First-principles data

According to DFT (r2SCAN), InZr₂AsS₂ [P3̄m1] has a crystallographic density Dx of 5.20 g cm⁻³, an energy relative to the most stable decomposition products of 118 meV per atom, a cohesive energy of the solid of 5.02 eV atom⁻¹ and a DOS at EF of 0.49 per eV per atom. According to DFT (r2SCAN), magnetoplumbite-type SrAl₁₂O₁₉ has a crystallographic density Dx of 4.03 g cm⁻³, an energy relative to the most stable decomposition products of -5 meV per atom and a cohesive energy of the solid of 6.41 eV atom⁻¹. At the r2SCAN+rVV10 level, Bi₂₃MoAs₈Te₂₄ [Cm] shows a crystallographic density Dx of 7.66 g cm⁻³, an energy relative to the most stable decomposition products of 105 meV per atom and a cohesive energy of the solid of 2.78 eV atom⁻¹. According to DFT (r2SCAN), CuAlTe₂ [Pmc2₁] has a crystallographic density Dx of 5.24 g cm⁻³, an energy relative to the most stable decomposition products of 11 meV per atom and a cohesive energy of the solid of 3.42 eV atom⁻¹. Experimentally, CuAlTe2 (chalcopyrite, I-42d) has a density of 5.5 g/cm³. According to DFT (r2SCAN), Mg3ZnO4 [I4/mmm] has a crystallographic density Dx of 4.46 g cm⁻³ and a cohesive energy of the solid of 4.86 eV atom⁻¹. At the r2SCAN+rVV10 level, LiMgCl₃ [R3c] shows a crystallographic density Dx of 2.35 g cm⁻³, an energy relative to the most stable decomposition products of 19 meV per atom and a cohesive energy of the solid of 3.63 eV atom⁻¹. According to HSE06+D3, B₁₇PN₁₈ [P3m1] has a crystallographic density Dx of 2.15 g cm⁻³ and an energy relative to the most stable decomposition products of 73 meV per atom. According to hybrid DFT (HSE06), Ca₁₂NiCu₁₁As₁₂ [P6̄2m] has a crystallographic density Dx of 4.92 g cm⁻³ and an energy relative to the most stable decomposition products of 6 meV per atom. According to DFT (r2SCAN), TiVCo₂SnBi [P4̄m2] has a crystallographic density Dx of 8.91 g cm⁻³, an energy relative to the most stable decomposition products of 109 meV per atom and a cohesive energy of the solid of 4.22 eV atom⁻¹. According to DFT (r2SCAN), Ba₈MgSc₃Nb₄O₂₄ [Pm3̄m] has a crystallographic density Dx of 5.99 g cm⁻³, an energy relative to the most stable decomposition products of 20 meV per atom, a cohesive energy of the solid of 6.40 eV atom⁻¹ and a DOS at EF of 0.30 per eV per atom. At the r2SCAN+rVV10 level, CsSc₁₆Hf₁₂B₆S₂₄ [P2/m] shows a crystallographic density Dx of 6.02 g cm⁻³, an energy relative to the most stable decomposition products of 29 meV per atom, a cohesive energy of the solid of 6.22 eV atom⁻¹ and a DOS at EF of 0.31 per eV per atom. According to DFT (r2SCAN), Ca₂GeO₄ [Pnma] has a crystallographic density Dx of 3.56 g cm⁻³, an energy relative to the most stable decomposition products of -34 meV per atom and a cohesive energy of the solid of 5.58 eV atom⁻¹. In the lab, it shows a density of 3.53 g/cm³ (γ, olivine type). At the DFT (r2SCAN) level, ZrPd₂ [I4/mmm] shows a crystallographic density Dx of 9.80 g cm⁻³, an energy relative to the most stable decomposition products of 12 meV per atom, a cohesive energy of the solid of 5.42 eV atom⁻¹ and a DOS at EF of 0.58 per eV per atom. According to r2SCAN+U+rVV10, NaCa₆MnW₈O₃₂ [P1] has a crystallographic density Dx of 6.38 g cm⁻³ and an energy relative to the most stable decomposition products of 33 meV per atom. At the DFT (r2SCAN) level, Ti5SiSb3 [Pnma] shows a crystallographic density Dx of 6.24 g cm⁻³, an energy relative to the most stable decomposition products of 46 meV per atom, a cohesive energy of the solid of 4.58 eV atom⁻¹ and a DOS at EF of 0.69 per eV per atom. According to DFT (r2SCAN), Y₂CrB₆ [Pbam] has a crystallographic density Dx of 5.11 g cm⁻³, an energy relative to the most stable decomposition products of 35 meV per atom, a cohesive energy of the solid of 6.07 eV atom⁻¹ and a DOS at EF of 0.23 per eV per atom. According to DFT (r2SCAN), Pr₃VO₇ [P6₃] has a crystallographic density Dx of 6.11 g cm⁻³ and an energy relative to the most stable decomposition products of 17 meV per atom. At the DFT (r2SCAN) level, MgAl₂N₂ [P6₃/mmc] shows a crystallographic density Dx of 3.16 g cm⁻³, an energy relative to the most stable decomposition products of 184 meV per atom and a cohesive energy of the solid of 4.82 eV atom⁻¹. At the r2SCAN+rVV10 level, Be₄N₂S [Fd3̄m] shows a crystallographic density Dx of 2.68 g cm⁻³, an energy relative to the most stable decomposition products of 72 meV per atom and a cohesive energy of the solid of 5.21 eV atom⁻¹. According to DFT (r2SCAN), PtAg3 [Pm-3m] has a crystallographic density Dx of 12.95 g cm⁻³, an energy relative to the most stable decomposition products of 27 meV per atom, a cohesive energy of the solid of 3.59 eV atom⁻¹ and a DOS at EF of 0.30 per eV per atom. At the r2SCAN+rVV10 level, MgSn₄Se₅ [R3̄m] shows a crystallographic density Dx of 5.78 g cm⁻³, an energy relative to the most stable decomposition products of 68 meV per atom, a cohesive energy of the solid of 3.53 eV atom⁻¹ and a DOS at EF of 0.02 per eV per atom. At the r2SCAN+rVV10 level, BiGeTe₃ [P3̄1m] shows a crystallographic density Dx of 6.48 g cm⁻³, an energy relative to the most stable decomposition products of -28 meV per atom and a cohesive energy of the solid of 3.01 eV atom⁻¹. According to DFT (r2SCAN), W₇ReSi₄ [P4mm] has a crystallographic density Dx of 15.09 g cm⁻³, an energy relative to the most stable decomposition products of 21 meV per atom, a cohesive energy of the solid of 7.00 eV atom⁻¹ and a DOS at EF of 0.22 per eV per atom. At the DFT (r2SCAN) level, AgAu₂Zn₂ [C2/m] shows a crystallographic density Dx of 13.10 g cm⁻³, an energy relative to the most stable decomposition products of 26 meV per atom, a cohesive energy of the solid of 2.68 eV atom⁻¹ and a DOS at EF of 0.23 per eV per atom.